DFT results

Q: What does r2SCAN meta-GGA give for a Li dopant on a Ti site in alpha2-AlTi3 (1 in 18)?
A: The cell parameter a is 5.748 angstrom, the unit-cell parameter c is 4.627 angstrom, the average of the 12 shortest interatomic distances from the doping site is 2.869 angstrom and the ΔV/V (per-atom volumes) is -0.168 %.

Q: What does r2SCAN meta-GGA give for In5GaP2Sb4 (space group Cm)?
A: The cell parameter a is 23.06 angstrom, the b-axis length is 4.430 angstrom and the unit-cell parameter c is 7.686 angstrom.